Simulation summary

- O_i near the a-ZrO2/a-Al2O3 interface, 1.5 Å deep in a-Al2O3 from interface 1, coordination 1 Al + 3 Zr (q = +2), 3 Al + 1 Zr (q = -2): HSE06 hybrid DFT (remark: one site in one model; the defect moves or rebonds away from this site; its depth differs with its charge; this method missed its lab check) Fermi level above the amorphous ZrO2 VBM at which charge states +2 and 0 have equal formation energy 1.09 eV, trap level (+2/0) below E_C of a-ZrO2 3.97 eV, Fermi level above the amorphous Al2O3 VBM at which charge states +2 and 0 have equal formation energy 1.09 eV, trap level (+2/0) below E_C of a-Al2O3 4.35 eV